Computed values

- D022 Ni<sub>3</sub>V (I4/mmm), ε<sub>biax</sub> = +0.75% in the (001) plane: PBEsol (remark: without LO-TO splitting) highest zone-center phonon 271 cm⁻¹